Calculated properties

## the reaction RhCp(CO)2* + O* → Rh(CO)2* + cyclo[CH(O)CHCHCHCH]* on Rh(211)
RPBE//rev-vdW-DF2 results
remark: this method puts whole depositions too far uphill; a bond is so stretched that an adsorbate may be little more than its pieces
reaction energy (each species adsorbed separately): 0.67 eV

## (2×1)-reconstructed Si(100) surface with each dimer atom capped by a single H, etch step (*Si)2(*SiH)SiF + HF(g) → (*Si)(*SiH)SiF2 + *SiH (HF breaking the Si-Si back bond; doped with P; P in place of a subsurface Si, two bonds from the site), A_cell = 1.18 nm²
HSE06-D3(BJ)//r2SCAN+rVV10 results
remark: not checked against measurements; a state is metallic, and so sensitive to the k-mesh; for very heavy doping, and the dopant's effect is uncertain by about 0.1 eV; its electronic state is in doubt
reaction energy (from the separated reactants to the product): -0.47 eV

## La₂O₃ in non-crystalline form, reaction La-O + HCl → La-Cl + H-O of one molecule with one La-O bond, one typical site: 2.41 Å bond, attacked La with 6 O neighbors, leaving O with 4 La neighbors, angles to the bond 95°, 98° and 110°
r2SCAN+rVV10 results
remark: this method missed its lab check on reaction energies; a learned potential made the glass; other bonds change too; the search is unsure in glasses with a metal; the molecule falls apart with no barrier; the attacked bond doesn't fully break
reaction energy (from the free gas and the empty glass, negative if favourable): -1.70 eV

## the reaction SiCl2F* → SiClF* + Cl* on Si/Ti-terminated Ti5Si3(0001)
r2SCAN+rVV10//rev-vdW-DF2 results
remark: not checked against measurements; run without spin, with rev-vdW-DF2's change with spin added; the program warned about an electronic state
reaction energy (each species adsorbed separately): -1.38 eV

## Ni(PF₃)₄(ads) → Ni(PF₃)₃(ads) + PF₃(ads) on Ni₂Al₃(10-11) with Al termination
RPBE//rev-vdW-DF2 results
remark: this method puts whole depositions too far uphill; an adsorbate has partly split
reaction energy (each species adsorbed separately): -1.64 eV

## *Al(CH₃)₂Cl₂ + *Cu → *Al(CH₃)Cl₂ + *Cu(CH₃) on CuAl₂(101) (θ phase, Al/Cu-terminated)
optB88-vdW//rev-vdW-DF2 results
remark: this method puts whole depositions too far uphill
reaction energy (each species adsorbed separately): -0.02 eV

## Al(N(CH₃)₂)2(C5H7O2)* → Al(N(CH₃)₂)2* + C5H7O2* on RuAl(110) (Al/Ru termination, C5H7O2 = acetylacetonate), acac: acetylacetonate
rev-vdW-DF2 results
remark: this method puts whole depositions too far uphill
reaction energy (each species adsorbed separately): 0.56 eV

## bimolecular surface reaction of Al(CH₃)₃ and MoO₂I₂ adsorbates to Al(CH₃)₃I and MoO₂I adsorbates on the (111) face of molybdenum
rev-vdW-DF2 results
remark: this method puts whole depositions too far uphill; a bond is so stretched that an adsorbate may be little more than its pieces; a pose with a barely broken bond is lower
reaction energy (each species adsorbed separately): 2.01 eV

## the reaction HCHO* → CH2* + O* on Ru(0001) precovered with 1.9 (MeCp) per nm², 1.59 nm² cell
rev-vdW-DF2 results
remark: not checked against measurements
reaction energy (each species adsorbed separately): -1.00 eV

## splitting of chemisorbed Al(CH₃)₃Cl into adsorbed Al(CH₃)₃ and a chlorine adatom on Al-terminated NiAl(100)
r2SCAN+rVV10//rev-vdW-DF2 results
remark: this method puts whole depositions too far uphill; a bond is so stretched that an adsorbate may be little more than its pieces
reaction energy (each species adsorbed separately): -0.23 eV

## (2×1)-reconstructed Ge(100) surface with each dimer atom capped by a single H, etch step (*Ge)GeI3 → *GeI + GeI2(g) (GeI2 leaving; once the site has reacted with 2 HI), A_cell = 1.28 nm²
rev-vdW-DF2//r2SCAN+rVV10 results
remark: not checked against measurements; may include the relief of strain in an etched pit
reaction energy (to the adsorbed products, before desorption): 0.14 eV

## the reaction SiH3Cl* → SiH3* + Cl* on Ni/Si-terminated NiSi(111) precovered with 0.6 iPr-dad per nm², 1.54 nm² cell, iPr-dad: 1,4-diisopropyl-1,4-diazabutadiene
rev-vdW-DF2 results
remark: not checked against measurements; an adsorbed state may be short-lived
reaction energy (each species adsorbed separately): -1.41 eV

## reaction Al(N(CH3)2)2(Cp)* → Al(N(CH3)2)2* + (Cp)* on Al/Cu-terminated η2-CuAl(001) (axes b < c < a)
r2SCAN+rVV10//rev-vdW-DF2 results
remark: this method puts whole depositions too far uphill; an adsorbate's ring lies on the surface, and has nearly left its metal
reaction energy (each species adsorbed separately): -0.35 eV

## the reaction Si2H6* + F* → SiH3SiH2* + HF* on Mo/Si-terminated tetragonal MoSi2(110)
optB88-vdW//rev-vdW-DF2 results
remark: not checked against measurements; an adsorbate has partly split
reaction energy (each species adsorbed separately): 0.76 eV

## step HI* → H* + I* on the Si-terminated TaSi₂(10-12) surface with a Si precoverage of 7.9 nm⁻², slab cell with a surface area of 1.53 nm²
rev-vdW-DF2 results
remark: not checked against measurements; the surface itself rearranges
reaction energy (each species adsorbed separately): -1.03 eV

## fluorinated α-Al2O3(0001), with 15.3 F per nm², ligand transfer F* + SnCl4 → Cl* + SnFCl3, which hands Cl to a top Al atom (originally bonded to 3 O and 3 F), 1.37 nm² cell
RPBE//r2SCAN+rVV10 results
remark: not checked against measurements; a surface atom is also pulled from its site; the product has a lower form
reaction energy (from the separated reactants to the separated products): 2.26 eV
desorption energy of the gaseous product: 0.05 eV

## porous carbon-doped oxide (SiCOH) with a methyl-to-silicon ratio of 2:3 (Si₂₇C₁₈O₄₅H₅₄ supercell), reaction Si-CH3 + HBr → Si-Br + CH4 of one molecule with one Si-CH3 bond, one bond chosen for product stability, 1.84 Å long, coordination 3 O + 1 C at the attacked Si and 3 H + 1 Si at the leaving C, angles to the bond at that C 110°, 111°, 111°
r2SCAN on r2SCAN+rVV10 geometries results
remark: the same calculation in r2SCAN+rVV10 missed its lab check on reaction energies; the glass is a bond-switching model
reaction energy (from the free gas and the empty glass, with the by-product removed to the gas, negative if favourable): -1.04 eV

## bare Co(0001), reaction SiCl4 → SiCl3* + Cl* (dissociative adsorption), 0.84 nm² cell
r2SCAN+rVV10 results
remark: not checked against measurements; other bonds change too
reaction energy (from the separated reactants to the product): -2.25 eV

## reaction ZrF₂* + H* → ZrF* + HF* on Al-terminated D023-ZrAl₃(110)
rev-vdW-DF2 results
remark: this method puts whole depositions too far uphill
reaction energy (each species adsorbed separately): 2.03 eV

## the reaction Hf(CH3O)(MeCp)2(NH)* → Hf(MeCp)2(NH)* + CH3O* on Hf/N-terminated HfN(100)
optB88-vdW//rev-vdW-DF2 results
remark: this method puts whole depositions too far uphill; an adsorbate's ring lies on the surface, and has nearly left its metal
reaction energy (each species adsorbed separately): -0.26 eV

## cyclo[CH(SiI₂)CHCHCHCH]* → (Cp)* + SiI₂* step on an Si-terminated ZrSi₂(021) slab in the c < a < b setting
optB88-vdW//rev-vdW-DF2 results
remark: not checked against measurements
reaction energy (each species adsorbed separately): -0.47 eV

## reaction Ta(Cp)* + H* → Ta* + CpH* on N-terminated ε-TaN(10-11)
RPBE//rev-vdW-DF2 results
remark: this method puts whole depositions too far uphill
reaction energy (each species adsorbed separately): 2.41 eV

## bare rutile SnO2(110), etch step SF4(g) → F (on 1 Sn) + SF3 (on 1 O) (SF4 breaking its S-F bond), 1.29 nm² cell
HSE06-D3(BJ)//r2SCAN+rVV10 results
remark: not checked against measurements; sensitive to the slab's thickness
reaction energy (from the separated reactants to the product): -1.97 eV

## hydroxylated (101) surface of α-cristobalite SiO₂, 4.9 OH nm⁻², all single silanols, reaction O-H* + Co(iPr-amd)2 → O-Co(iPr-amd)* + HiPr-amd (first ligand exchange; iPr-amd = N,N'-diisopropylacetamidinato), in-plane supercell area 1.63 nm²
ωB97M-V//r2SCAN+rVV10 results
remark: not checked against measurements
reaction energy (from the separated reactants to the separated products): -0.62 eV
reaction energy (from the separated reactants to the adsorbed products, before desorption): -2.07 eV
desorption energy of the gaseous product: 1.45 eV